Simulation summary

Crystal, observed, Functional, Mean linear thermal expansion at 300 K [ppm/K], Mean linear thermal expansion from 300 to 1000 K [ppm/K], Fully quasi harmonic thermal expansion at 300 K [ppm/K], Mean Gruneisen parameter at 300 K
10H-ZnS, "ZnS (phase not stated): linear thermal expansion coefficient = 7 10⁻⁶/K (CVD), Grüneisen parameter = 0.75 (high-temperature value, thermal expansion)", r²SCAN, 7.4, 8.2, 7.6, 0.90